Simulation summary

According to LAK on r2SCAN geometries, a Ga atom (bonded to 5 O; 3.62 Å from the defect) at an O vacancy (charge +2; the missing O was bonded to 1 In and 2 Ga; nearest metals In at 2.3 Å, Ga at 2.5 Å, Zn at 2.9 Å, Ga at 3.1 Å and Ga at 3.5 Å) in InGaZnO4 in a low-density amorphous state at 5.53 g/cm³ (remark: such values missed their lab check; a learned potential made the glass) has a quadrupole coupling C_Q of ⁷¹Ga of -18.3 MHz.